First-principles data

When Ga1 In4 P4 Sb1 [Imm2, orthorhombic] is calculated with HISS+SOC, the calculated E_g is 1.01 eV.